Ba5Te4Se (I4/m), temperature: 300 | Boltzmann equation in PET-OMat (on a structure that the potential relaxed and DFT didn't) | free path beyond which half of the heat is carried at 300 K by the Boltzmann equation in a learned potential: 20.9 nm